First-principles data

Compound	Symmetry	Case	Theory	Remark	Result
diamond-cubic Ge	Fd-3m	B on Ge's site next to Bi on Ge's site, at the measured lattice, charge 0, atom: Ge with 3 Ge at 2.44 to 2.45 Å and 1 Bi at 2.70 Å, 2.7 Å from the defect	PBEsol ΔSCF on r²SCAN geometries	such values missed their lab check; one k-point can split like atoms by about 0.3 eV	Ge 2p core-electron binding energy shift (ΔCEBE) relative to the pristine lattice 0.10 eV
zinc blende Si0.5Ge0.5	F-43m, cubic	point defect Ir_{Si}, an ordered alloy, charge -1, atom: Ge with 3 Si at 2.37 Å and 1 Ir at 2.38 Å, 2.4 Å from the defect	PBEsol ΔSCF on r²SCAN geometries	such values missed their lab check; metastable, as the same atoms form a lower defect; the ground state's spin is unsure; one k-point can split like atoms by about 0.3 eV	Ge 2p core-electron binding energy shift (ΔCEBE) relative to the pristine lattice -0.85 eV
wurtzite AlN	P6_3mc, hexagonal	B_{Al}-Ge_{Al}, charge +1, atom: Ge with 4 N at 1.86 to 1.91 Å, part of the defect	PBEsol ΔSCF on r²SCAN geometries	such values missed their lab check	Ge 2p BE shift referenced to the germanium-on-aluminum defect with charge +1 -0.05 eV